Computed values

DFT-r2SCAN run on CuAu-I ordered InGaAs2 (P-4m2), Si on In's site next to a vacancy of In, In and Ga in alternate (001) planes (the real alloy is mostly random), charge -1, Cs symmetry finished: average Si–As bond length (4 bonds of the defect Si, 64-site supercell, single k-point) = 2.432 Å, total magnetic moment (spin contribution) = 1 μB